Calculated properties

r2SCAN+rVV10 shifted to the HSE06 gap gives trigonal Cl₆InMgNp [P3̄1c] a refractive index at 589 nm (across c) of 1.80 and a refractive index at 589 nm (along c) of 1.77. r2SCAN shifted to the HSE06 gap predicts that monoclinic K₃O₆Tb₂Y [C2/m] has a refractive index at 589 nm (perpendicular to the ab plane) of 1.78, a refractive index at 589 nm (along a) of 1.86 and a refractive index at 589 nm (along b) of 1.86.